Within PBE+D3, a two-dimensional crystal of Bi2SSeTe (space group No. 160) (1 monolayer) is found to have a computed smallest direct gap of 1.336 eV.
RuNiAl6 (space group No. 187) was studied in PET-OMat-S (machine-learned potential) (remark: without LO-TO splitting), where its highest zone-center phonon equals 397 cm⁻¹.
Within PBE, Li3PS2Se2(110) surface (space group No. 42) (slab thickness = 5.8 Å) is found to have a mean distance to the nearest neighbour of 2.236 Å, a distance between the film's outermost nuclei of 4.167 Å and a shortest distance between two atoms of 2.030 Å.
Within PBE, Cu5Zn2 (space group No. 166) is found to have a density of states within about 0.2 eV of the Fermi level of 0.289 states/eV per atom.
Cl substituting for Te in Mg3ZnTe4 (space group P-43m) (1 in 16) was studied in PBE0 (remark: doubtful: the k-mesh, or the interpolation on it, may be too coarse), where its computed widest gap near the Fermi level equals 2.310 eV.
Within PBEsol+D3(BJ), Cd replacing Na (Cd_Na) in NaSi2N3 (space group No. 36) (x_Cd = 16.7%) (remark: doubtful: the moment doesn't fit the electron count, so bands are partly filled on this k-mesh) is found to have a net spin moment of the cell of 0.601 μB and a largest spin moment on one atom of 0.134 μB.
CuPt-ordered InAs0.5Sb0.5 was studied in PET-OMAD-S (machine-learned potential), where its volume equals 31.4 Å³ per atom.
Within PET-OMAD-S (machine-learned potential), RuIr(11-20) surface (space group No. 187) (slab thickness = 9.6 Å) is found to have a surface energy of 3.54 J/m².
Within PBEsol, rock-salt PbSe(001) surface (space group No. 225) (slab thickness = 12.3 Å) is found to have a mean distance to the nearest neighbour of 2.864 Å, a distance between the film's outermost nuclei of 9.044 Å and a shortest distance between two atoms of 2.850 Å.
Within HSE06+D3(BJ), ordered ThSi0.5Ge0.5O4 (space group No. 119) is found to have a computed widest gap near the Fermi level of 6.290 eV and a computed gap between filled and empty levels of 6.290 eV.
Neutral antisite Se on the Sn sublattice (Se_Sn) in PbSnSSe (space group No. 160) (28-atom simulation cell) was studied in PBE, where its mean outward shift of the defect site's first shell of neighbours equals 0.078 Å and its largest shift of a host atom equals 0.135 Å.
Within PBEsol, Nb2C (space group No. 164) is found to have a density of states within about 0.4 eV of the Fermi level of 0.519 states/eV per atom.